- BiPtZr6 (Pm-3, no. 200): r2SCAN Bader partial charge averaged over Zr sites 0.69 e, Bader partial charge averaged over Pt sites -2.63 e, Bader partial charge averaged over Bi sites -1.53 e
- KO4SrV (P2_12_12_1, no. 19): r2SCAN Bader partial charge averaged over K sites 0.85 e, Bader partial charge averaged over Sr sites 1.66 e, Bader partial charge averaged over V sites 2.21 e, Bader partial charge averaged over O sites -1.18 e
- CH3ClN4O4 (P2_1/c, no. 14): r²SCAN+rVV10 Bader partial charge averaged over C sites 1.20 e, Bader partial charge averaged over H sites 0.47 e, Bader partial charge averaged over N sites -0.43 e, Bader partial charge averaged over Cl sites 3.32 e, Bader partial charge averaged over O sites -1.05 e
- Li2PaPt2 (R-3m, no. 166): r2SCAN Bader partial charge averaged over Li sites 0.84 e, Bader partial charge averaged over Pa sites 1.79 e, Bader partial charge averaged over Pt sites -1.74 e
- Ag5LaTe4 (Immm, no. 71): r²SCAN+rVV10 Bader partial charge averaged over Ag sites 0.17 e, Bader partial charge averaged over La sites 1.71 e, Bader partial charge averaged over Te sites -0.64 e
- CsKPo (Pnma, no. 62): r²SCAN+rVV10 Bader partial charge averaged over Cs sites 0.72 e, Bader partial charge averaged over K sites 0.75 e, Bader partial charge averaged over Po sites -1.47 e
- In3Sc2Y3 (Immm, no. 71): r2SCAN Bader partial charge averaged over Y sites 1.34 e, Bader partial charge averaged over In sites -1.71 e
- Cs3CrS3 (Cmce): r²SCAN+rVV10 Bader partial charge averaged over Cs sites 0.78 e, Bader partial charge averaged over Cr sites 1.29 e, Bader partial charge averaged over S sites -1.21 e